Simulation summary

We ran harmonic transition-state theory on optB88-vdW//rev-vdW-DF2 on the Ru(OH)F4 + H → RuF4 + H2O reaction with all species adsorbed on Ru(0001) (remark: the same calculation in rev-vdW-DF2 missed its lab check on barriers; the saddle is only one stage's, and another may be higher; DFT didn't follow the whole path) and found that its log10 of the forward rate coefficient in s⁻¹ per surface site at 200 °C, for unit coverages of the reactants is 1.2, its log10 of the forward rate coefficient in s⁻¹ per surface site at 300 °C, for unit coverages of the reactants is 3.4, its log10 of the forward rate coefficient in s⁻¹ per surface site at 400 °C, for unit coverages of the reactants is 5.0 and its log10 of the site-normalized backward rate constant in s⁻¹ at unit coverages, 300 °C is 4.5.

When the dissociation of Al(N(CH3)2)Cl* into AlCl* and N(CH3)2* on Al/Sc-terminated Al3Sc(111) is calculated with harmonic transition-state theory on optB88-vdW//rev-vdW-DF2 (remark: the same calculation in rev-vdW-DF2 missed its lab check on barriers), the log10 k_fwd (s⁻¹) at 200 °C is 6.2, the log10 k_fwd (s⁻¹) at 300 °C is 7.5, the log10 k_fwd (s⁻¹) at 400 °C is 8.3 and the log10 of the site-normalized backward rate constant in s⁻¹ at unit coverages, 300 °C is 10.6.

We ran harmonic transition-state theory on optB88-vdW//rev-vdW-DF2 on *CHOH → *HCO + *H on the Al/Co-terminated CoAl(110) facet (remark: the same calculation in rev-vdW-DF2 missed its lab check on barriers) and found that its log10 k_fwd (s⁻¹) at 200 °C is 8.9, its log10 k_fwd (s⁻¹) at 300 °C is 9.8, its log10 k_fwd (s⁻¹) at 400 °C is 10.4 and its log10 of the site-normalized backward rate constant in s⁻¹ at unit coverages, 300 °C is -0.8.

We ran harmonic transition-state theory on r²SCAN+rVV10//rev-vdW-DF2 on the reaction dmap* → CH3N(CH3)CH2C(CH3)O* + H* on Al/Ni-terminated NiAl(110) (dmap: 1-dimethylamino-2-propoxide) (remark: the same calculation in rev-vdW-DF2 missed its lab check on barriers) and found that its log10 k_fwd (s⁻¹) at 200 °C is 1.7, its log10 k_fwd (s⁻¹) at 300 °C is 3.7, its log10 k_fwd (s⁻¹) at 400 °C is 5.1 and its log10 of the site-normalized backward rate constant in s⁻¹ at unit coverages, 300 °C is 7.1.

When the reaction NH3* + Br* → NH2* + HBr* on Si-terminated ZrSi2(021) (axes c < a < b) is calculated with harmonic transition-state theory on optB88-vdW//rev-vdW-DF2 (remark: the same calculation in rev-vdW-DF2 missed its lab check on barriers), the log10 of the forward rate coefficient in s⁻¹ per surface site at 200 °C, for unit coverages of the reactants is 0.0, the log10 of the forward rate coefficient in s⁻¹ per surface site at 300 °C, for unit coverages of the reactants is 2.2, the log10 of the forward rate coefficient in s⁻¹ per surface site at 400 °C, for unit coverages of the reactants is 3.8 and the log10 of the site-normalized backward rate constant in s⁻¹ at unit coverages, 300 °C is 9.2.

When the reaction CHNH2* → CNH2* + H* on Si-terminated TaSi2(10-12) is calculated with harmonic transition-state theory on optB88-vdW//rev-vdW-DF2 (remark: the same calculation in rev-vdW-DF2 missed its lab check on barriers; the surface itself rearranges), the log10 k_fwd (s⁻¹) at 200 °C is 4.3, the log10 k_fwd (s⁻¹) at 300 °C is 5.9, the log10 k_fwd (s⁻¹) at 400 °C is 7.0 and the log10 of the site-normalized backward rate constant in s⁻¹ at unit coverages, 300 °C is 5.1.

When the decomposition of adsorbed TaNF4 to adsorbed TaNF3 and adsorbed F on the nitrogen-terminated (10-11) face of ε-TaN is calculated with harmonic transition-state theory on r²SCAN+rVV10//rev-vdW-DF2 (remark: the same calculation in rev-vdW-DF2 missed its lab check on barriers), the log10 k_fwd (s⁻¹) at 200 °C is 10.0, the log10 k_fwd (s⁻¹) at 300 °C is 10.5, the log10 k_fwd (s⁻¹) at 400 °C is 10.9 and the log10 of the site-normalized backward rate constant in s⁻¹ at unit coverages, 300 °C is 0.7.

When Mo(OH)Cl* → MoCl* + OH* on the Mo/N-terminated β-Mo2N(001) surface is calculated with harmonic transition-state theory on optB88-vdW//rev-vdW-DF2 (remark: the same calculation in rev-vdW-DF2 missed its lab check on barriers), the log10 k_fwd (s⁻¹) at 200 °C is 2.0, the log10 k_fwd (s⁻¹) at 300 °C is 4.1, the log10 k_fwd (s⁻¹) at 400 °C is 5.5 and the log10 of the site-normalized backward rate constant in s⁻¹ at unit coverages, 300 °C is 9.8.

When the reaction of an adsorbed hydrogen atom with IrF* to yield HF* and an adsorbed iridium atom on the Si-terminated IrSi(011) facet (unit cell with b < a < c) is calculated with harmonic transition-state theory on RPBE//rev-vdW-DF2 (remark: the saddle is only one stage's, and another may be higher; DFT didn't follow the whole path), the log10 of the forward rate coefficient in s⁻¹ per surface site at 200 °C, for unit coverages of the reactants is 4.7, the log10 of the forward rate coefficient in s⁻¹ per surface site at 300 °C, for unit coverages of the reactants is 6.0, the log10 of the forward rate coefficient in s⁻¹ per surface site at 400 °C, for unit coverages of the reactants is 7.0 and the log10 of the site-normalized backward rate constant in s⁻¹ at unit coverages, 300 °C is 10.4.

When the reaction ring-C5* → CCCCC* on Mo(321) (ring-C5: a ring of bare carbon atoms) is calculated with harmonic transition-state theory on r²SCAN+rVV10//rev-vdW-DF2 (remark: the same calculation in rev-vdW-DF2 missed its lab check on barriers), the log10 k_fwd (s⁻¹) at 200 °C is 9.7, the log10 k_fwd (s⁻¹) at 300 °C is 10.3, the log10 k_fwd (s⁻¹) at 400 °C is 10.8 and the log10(k_rev/s⁻¹) at 300 °C is -8.1.

When the elementary step BH2OC(CH3)(CHC(CH3)(O))(ads) → acac(ads) + BH2(ads) on the Rh(111) surface (acac: acetylacetonate) is calculated with harmonic transition-state theory on rev-vdW-DF2 (remark: this method missed its lab check on barriers), the log10 k_fwd (s⁻¹) at 200 °C is 6.8, the log10 k_fwd (s⁻¹) at 300 °C is 7.9, the log10 k_fwd (s⁻¹) at 400 °C is 8.6, the log10 of the site-normalized backward rate constant in s⁻¹ at unit coverages, 300 °C is 8.3 and the log10 of the reactive sticking coefficient at 300 °C is 0.0.

We ran harmonic transition-state theory on rev-vdW-DF2 on the reaction AlH3* + CuCl* → AlH3Cl* + Cu* on Cu(111) (remark: this method missed its lab check on barriers; a lower path, on which other bonds change too, may exist; further bonds break past the saddle) and found that its log10 of the forward rate coefficient in s⁻¹ per surface site at 200 °C, for unit coverages of the reactants is 10.3, its log10 of the forward rate coefficient in s⁻¹ per surface site at 300 °C, for unit coverages of the reactants is 10.7, its log10 of the forward rate coefficient in s⁻¹ per surface site at 400 °C, for unit coverages of the reactants is 10.9 and its log10 of the site-normalized backward rate constant in s⁻¹ at unit coverages, 300 °C is 7.6.

We ran harmonic transition-state theory on r²SCAN+rVV10//rev-vdW-DF2 on the dissociation of SiClI2* into SiI2* and Cl* on Si-terminated hexagonal MoSi2(10-11) (remark: the same calculation in rev-vdW-DF2 missed its lab check on barriers; the surface itself rearranges) and found that its log10 k_fwd (s⁻¹) at 200 °C is 6.3, its log10 k_fwd (s⁻¹) at 300 °C is 7.4, its log10 k_fwd (s⁻¹) at 400 °C is 8.2 and its log10 of the site-normalized backward rate constant in s⁻¹ at unit coverages, 300 °C is 0.7.

We ran harmonic transition-state theory on r²SCAN+rVV10//rev-vdW-DF2 on Cl atom transfer from adsorbed Nb(CH3)Cl2 to the Si-terminated NbSi2(10-12) surface, leaving Nb(CH3)Cl* (remark: the same calculation in rev-vdW-DF2 missed its lab check on barriers; the surface itself rearranges) and found that its log10 k_fwd (s⁻¹) at 200 °C is 5.5, its log10 k_fwd (s⁻¹) at 300 °C is 6.9 and its log10 k_fwd (s⁻¹) at 400 °C is 7.8.

When *CH3CH(CH3)NHCCH → *CH3CH(CH3)NCCH + *H on the Co/Si-terminated CoSi(100) facet is calculated with harmonic transition-state theory on rev-vdW-DF2 (remark: this method missed its lab check on barriers), the log10 k_fwd (s⁻¹) at 200 °C is 6.2, the log10 k_fwd (s⁻¹) at 300 °C is 7.4, the log10 k_fwd (s⁻¹) at 400 °C is 8.3, the log10 of the site-normalized backward rate constant in s⁻¹ at unit coverages, 300 °C is 6.6 and the log10 of the reactive sticking coefficient at 300 °C is 0.0.

When Ir(CH2CHCH2)2(ads) → Ir(CH2CHCH2)(CH2CCH2)(ads) + H(ads) on the Ir(211) surface is calculated with harmonic transition-state theory on rev-vdW-DF2 (remark: this method missed its lab check on barriers), the log10 k_fwd (s⁻¹) at 200 °C is 7.7, the log10 k_fwd (s⁻¹) at 300 °C is 8.7, the log10 k_fwd (s⁻¹) at 400 °C is 9.3 and the log10 of the site-normalized backward rate constant in s⁻¹ at unit coverages, 300 °C is 4.2.

We ran harmonic transition-state theory on optB88-vdW//rev-vdW-DF2 on the reaction CH3O* → HCHO* + H* on Ru/Si-terminated CsCl-type RuSi(110) (remark: the same calculation in rev-vdW-DF2 missed its lab check on barriers) and found that its log10 k_fwd (s⁻¹) at 200 °C is 0.6, its log10 k_fwd (s⁻¹) at 300 °C is 2.6, its log10 k_fwd (s⁻¹) at 400 °C is 4.0 and its log10 of the site-normalized backward rate constant in s⁻¹ at unit coverages, 300 °C is 7.9.

We ran harmonic transition-state theory on optB88-vdW//rev-vdW-DF2 on cyclo[CH2CH2CH2CH2CH2CH2CH2CH]* → cyclo[CH2CH2CH2CH2CH2CH2CHCH]* + H* on Al-terminated θ-CuAl2(001) (remark: the same calculation in rev-vdW-DF2 missed its lab check on barriers) and found that its log10 k_fwd (s⁻¹) at 200 °C is 3.5, its log10 k_fwd (s⁻¹) at 300 °C is 5.2, its log10 k_fwd (s⁻¹) at 400 °C is 6.4 and its log10 of the site-normalized backward rate constant in s⁻¹ at unit coverages, 300 °C is 5.4.

When the surface reaction CHOH_ads → CH_ads + OH_ads over Ni(111) is calculated with harmonic transition-state theory on rev-vdW-DF2 (remark: this method missed its lab check on barriers), the log10 k_fwd (s⁻¹) at 200 °C is 5.7, the log10 k_fwd (s⁻¹) at 300 °C is 6.9, the log10 k_fwd (s⁻¹) at 400 °C is 7.8 and the log10 of the site-normalized backward rate constant in s⁻¹ at unit coverages, 300 °C is 0.5.

When surface decomposition of HCO* to CH* + O* on the Si termination of TiSi2(111) in the C54 phase is calculated with harmonic transition-state theory on rev-vdW-DF2 (remark: this method missed its lab check on barriers; the surface itself rearranges; no saddle, as the path falls straight to the products), the log10 k_fwd (s⁻¹) at 200 °C is 8.9, the log10 k_fwd (s⁻¹) at 300 °C is 9.6, the log10 k_fwd (s⁻¹) at 400 °C is 10.1 and the log10 of the site-normalized backward rate constant in s⁻¹ at unit coverages, 300 °C is -2.6.

We ran harmonic transition-state theory on r²SCAN+rVV10//rev-vdW-DF2 on H atom transfer from adsorbed Ti(CH3)2 to the Al-terminated Al3Ti(110) surface, leaving Ti(CH2)(CH3)* (remark: the same calculation in rev-vdW-DF2 missed its lab check on barriers; the barrier may be too low, as DFT didn't follow the whole path) and found that its log10 k_fwd (s⁻¹) at 200 °C is 5.0, its log10 k_fwd (s⁻¹) at 300 °C is 6.4 and its log10 k_fwd (s⁻¹) at 400 °C is 7.3.

When *CH2C(N)NH → *CH2C(N)N + *H on the Ni/Si-terminated NiSi(111) facet is calculated with harmonic transition-state theory on optB88-vdW//rev-vdW-DF2 (remark: the same calculation in rev-vdW-DF2 missed its lab check on barriers; the surface itself rearranges), the log10 k_fwd (s⁻¹) at 200 °C is -1.0, the log10 k_fwd (s⁻¹) at 300 °C is 1.5, the log10 k_fwd (s⁻¹) at 400 °C is 3.2 and the log10 of the site-normalized backward rate constant in s⁻¹ at unit coverages, 300 °C is 0.9.

When the surface reaction CHCCHO_ads → HCO_ads + CHC_ads over Co(0001) is calculated with harmonic transition-state theory on RPBE//rev-vdW-DF2, the log10 k_fwd (s⁻¹) at 200 °C is 5.3, the log10 k_fwd (s⁻¹) at 300 °C is 6.7, the log10 k_fwd (s⁻¹) at 400 °C is 7.7, the log10 of the site-normalized backward rate constant in s⁻¹ at unit coverages, 300 °C is 9.1 and the log10 of the reactive sticking coefficient at 300 °C is 0.0.

When the splitting of adsorbed SiH2Br into adsorbed SiH2 and one bromine adatom on the silicon-terminated (210) face of TiSi (axis lengths b < c < a) is calculated with harmonic transition-state theory on rev-vdW-DF2 (remark: this method missed its lab check on barriers), the log10 k_fwd (s⁻¹) at 200 °C is 12.1, the log10 k_fwd (s⁻¹) at 300 °C is 12.2, the log10 k_fwd (s⁻¹) at 400 °C is 12.3 and the log10 of the site-normalized backward rate constant in s⁻¹ at unit coverages, 300 °C is 11.1.